MACE-MPA-0 (machine-learned potential) gives BaMg2P2 (I4/mmm) a formation energy of -0.9 eV per atom.
optB88-vdW gives Hg2Zn2STe3 (Pmmm) (remark: doubtful: it includes the strain energy of another functional's geometry) a formation energy of -0.1 eV per atom.
PET-MAD-S 1.6 (machine-learned potential) gives K2NaLaF6 (P4/mcc) a formation energy of -3.5 eV per atom.
TM predicts that CsHg2TlTe4 (I222) has a formation energy of -0.3 eV per atom.